HSE06 run on Ba2CoGa (space group R3m, no. 160), +1% uniaxial strain parallel to [11-20] finished: density of states within about 0.2 eV of the Fermi level = 0.872 states/eV per atom, energy relative to the unstrained cell = -0.001 meV/atom, uniaxial stress, positive in tension = -0.039 GPa
PBEsol run on ordered Ge0.5Si0.5O2 (space group Cmmm, no. 65), (001)-plane biaxial strain: +1% (remark: without LO-TO splitting) finished: highest zone-center phonon = 852 cm⁻¹